* Pb2CdHgSe4 (P3m1, no. 156): PET-MAD-S 1.6 (machine-learned potential) (remark: without LO-TO splitting) highest Γ-point phonon frequency 178 1/cm